| Crystal | System | Theory | Remark | Outward E_kin of HfFO2 after escape (estimate for 20.49 eV recoil) [eV] | Outward E_kin of HfFO2 after escape (estimate for 20.7 eV recoil) [eV] | Outward E_kin of HfFO2 after escape (estimate for 29.22 eV recoil) [eV] |
|---|---|---|---|---|---|---|
| initially clean amorphous HfO2 in which O is replaced by 2 F, 0.8 per square nanometre | recoil ejection of HfF from the surface, kick along the outward normal to the group HfF as a whole with ligands that it shared with its neighbours, which has 5 Hf-O and 1 F-Hf bonds to the surface and whose Hf lies 1.08 Å below the highest atom, 1.19 nm² cell at 0 K | r2SCAN molecular dynamics | not checked against measurements; a learned potential made the glass | 0.68 | 0.84 | 10.38 |